Simulation summary

## In₂BAs₃ [P3m1, trigonal]
DFT (r2SCAN) results
D(E) averaged from about 0.2 eV below to about 0.2 eV above E_F: 0.050 states/eV per atom

## ordered SnSe₀.₇₅Te₀.₂₅ [Pm, monoclinic], in the unit cell of Ge₄Se₃Te
r2SCAN+rVV10 results
D(E) averaged from about 0.2 eV below to about 0.2 eV above E_F: 0.071 states/eV per atom

## quartz-type gallium(III) phosphate, (0001)-plane biaxial strain: -1%
DFT (PBE) results
remark: doubtful
orientationally averaged effective hole mass (harmonic average): 8.166 m_0

## Zn2PbGeO6 [R3]
SevenNet-l3i5 (machine-learned potential) results
elastic stiffness coefficient c44: 51.54 GPa
Poisson's ratio ν_H in the Hill approximation: 0.333
v_L (polycrystal): 5.717 km/s
isotropic aggregate V_S: 2.858 km/s
Debye temperature from elastic wave velocities: 423.3 K